MACE-MPA-0 (machine-learned potential) run on rhombohedral In3GaSbP3 (R3m) finished: bulk modulus K = 60 GPa
PBEsol run on orthorhombic Ca3Au (Pnma), (100) facet, 7.8 Å film finished: average nearest-neighbor distance = 3.067 Å, distance between the top and bottom atomic planes of the slab = 6.104 Å, shortest interatomic distance = 3.029 Å
PBEsol run on orthorhombic Zn5S3SeTe (Imm2), (010) facet, 3.9 Å film finished: theoretical minimum direct band gap = 1.812 eV
PBEsol run on LaAu2Si2 (I4/mmm), In substituting for Si, under -1% of biaxial strain in the (001) plane, 1 in 10 finished: DOS within ~0.4 eV of EF = 0.275 states/eV per atom